First-principles data

crystal & case & theory & remark & minimum Ru–Ru bond length [Å] & d_max(Ru–Ru) [Å] & surface–adsorbate Ru–Br bond length [Å] \\
\hline
0.25 ML O(hcp)/Ru(0001)-(2×2) & surface Ru atom (bonded to 9 Ru, and to Br of the adsorbate; 1.2 Å below the adsorbate-free surface's top heavy atom; one of 2 alike) beside reacted TiBr4 (split into Br3Ti (on O and Ru) and Br (on Ru)), areal coverage of 0.99 per square nanometer & r2SCAN+rVV10 & other products may be lower & 2.56 & 2.73 & 2.60 \\